Q: What does DFT-r2SCAN give for tetragonal Rh$_{5}$TiSc$_{4}$ [P4/mmm]?
A: The density of electronic states at ε$_{F}$ is 0.55 per eV per atom.

Task: estimate the DFT-r2SCAN result for ErZrSb [I4/mmm].
Answer: density of electronic states at ε$_{F}$ 0.94 per eV per atom

Task: estimate the DFT-r2SCAN result for tetragonal CuPt$_{6}$Mo [P4/mmm].
Answer: density of electronic states at ε$_{F}$ 0.75 per eV per atom

Q: What does DFT-r2SCAN give for tetragonal Mn$_{2}$NbTi [P4/mmm]?
A: The density of electronic states at ε$_{F}$ is 0.50 per eV per atom.

Task: estimate the DFT-r2SCAN result for tetragonal NiGe$_{4}$ [I4/mmm].
Answer: density of electronic states at ε$_{F}$ 0.39 per eV per atom

Task: estimate the DFT-r2SCAN result for monoclinic Ag$_{6}$Mg$_{2}$Sc [C2/c].
Answer: density of electronic states at ε$_{F}$ 0.40 per eV per atom

Task: estimate the DFT-r2SCAN result for tetragonal Pd$_{9}$La$_{2}$Ca [P4/mmm].
Answer: density of electronic states at ε$_{F}$ 0.34 per eV per atom

Task: estimate the DFT-r2SCAN result for monoclinic RhMnS$_{4}$ [P2$_{1}$/c].
Answer: density of electronic states at ε$_{F}$ 0.015 per eV per atom

Q: What does DFT-r2SCAN give for rhombohedral Pt$_{12}$PdNi$_{6}$ [R-3]?
A: The density of electronic states at ε$_{F}$ is 1.10 per eV per atom.

Task: estimate the DFT-r2SCAN result for trigonal Al$_{4}$GaZn$_{7}$ [P-3m1].
Answer: density of electronic states at ε$_{F}$ 0.28 per eV per atom

Q: What does DFT-r2SCAN give for orthorhombic InTi$_{4}$ [Immm]?
A: The density of electronic states at ε$_{F}$ is 0.66 per eV per atom.

Q: What does DFT-r2SCAN give for tetragonal AlCuAg$_{2}$ [P4mm]?
A: The density of electronic states at ε$_{F}$ is 0.24 per eV per atom.

Q: What does DFT-r2SCAN give for LaGdNi4In2 [Pmm2]?
A: The density of electronic states at ε$_{F}$ is 0.48 per eV per atom.

Q: What does DFT-r2SCAN give for tetragonal InPt$_{2}$CaGe [P4/nmm]?
A: The density of electronic states at ε$_{F}$ is 0.49 per eV per atom.

Task: estimate the DFT-r2SCAN result for MgHfAuZn [F-43m].
Answer: density of electronic states at ε$_{F}$ 0.36 per eV per atom

Task: estimate the DFT-r2SCAN result for orthorhombic Cu$_{3}$YbBa$_{2}$O$_{7}$ [Pmmm].
Answer: density of electronic states at ε$_{F}$ 0.20 per eV per atom

Q: What does DFT-r2SCAN give for tetragonal Ni$_{2}$ZrSi$_{2}$ [P4/nmm]?
A: The density of electronic states at ε$_{F}$ is 0.36 per eV per atom.

Q: What does DFT-r2SCAN give for monoclinic Ga$_{2}$Au$_{3}$Y [C2/m]?
A: The density of electronic states at ε$_{F}$ is 0.34 per eV per atom.

Q: What does DFT-r2SCAN give for tetragonal NiTa$_{4}$P [I422]?
A: The density of electronic states at ε$_{F}$ is 0.50 per eV per atom.

Q: What does DFT-r2SCAN give for triclinic In$_{3}$Ba$_{8}$ [P-1]?
A: The density of electronic states at ε$_{F}$ is 0.39 per eV per atom.

Task: estimate the DFT-r2SCAN result for Hf2MoIr [P4/mmm].
Answer: density of electronic states at ε$_{F}$ 0.67 per eV per atom

Task: estimate the DFT-r2SCAN result for tetragonal PdIr$_{2}$Rh$_{3}$ [P4/mmm].
Answer: density of electronic states at ε$_{F}$ 1.23 per eV per atom

Q: What does DFT-r2SCAN give for tetragonal IrRhVMg [P4mm]?
A: The density of electronic states at ε$_{F}$ is 0.60 per eV per atom.

Q: What does DFT-r2SCAN give for rhombohedral InNi$_{5}$Ca [R-3m]?
A: The density of electronic states at ε$_{F}$ is 0.63 per eV per atom.